Calculated properties

GGA-PBEsol predicts that the (11-20) face of V3Cr2Al2 (R-3m) (10.5 Å film) has a density of states within about 0.2 eV of the Fermi level of 1.008 states/eV per atom, a spin polarisation near the Fermi level of 8.24 % and a largest spin moment on one atom of 1.553 μB.